Calculated properties

[PBEsol] Fe4CoSi in P4/mmm: polycrystalline shear wave velocity = 3.777 km/s, Debye temperature from elastic constants = 568.7 K
[r2SCAN] SnPtPd7 in Fmm2: near-Fermi-level density of states (DOS, window half-width ≈ 0.4 eV) = 0.963 states/eV per atom, E_mix (ref. Pd8Sn and Pt8Sn, both I4/mmm) = -2.219 meV/atom